crystal	symmetry	case	theory	surface energy [J/m²]
Zr3Ni2CuSn3(10-14)	No. 156	spin polarisation off	r²SCAN	1.78
OsN3F2(001)	No. 2	-	r2SCAN+rVV10	0.10
Cs7O2I3(110)	No. 65	-	r2SCAN+rVV10	0.21
AgBS2(110)	No. 122	-	r²SCAN	0.20